Computed values

* Li$_2$Ag in P6/mmm: r2SCAN mean density of states in a window of roughly ±0.2 eV centred on E$_F$ 0.318 states/eV per atom, avg. Fermi velocity v$_F$ 8.660 10⁵ m/s